Simulation summary

| formula | symmetry | functional | ΔH_f [eV atom⁻¹] |
|---|---|---|---|
| TaNbP2O10 | P4mm | PBEsol | -2.62 |